DFT results

We ran GGA-PBEsol on the band of the bend of OH bonded to Si (the lower in wavenumber of 2 such; one mode per cell) at the reacting site after the step O-H* + SiMe3(NEt2) → O-SiMe2(NEt2)* + CH4 on α-cristobalite SiO2(101) surface with 4.9 single silanol groups per nm² (cell area 1.6 nm²) (remark: such values missed their lab check in r2SCAN+rVV10; the product may have lower forms) and found that its harmonic wavenumber is 1056 cm-1.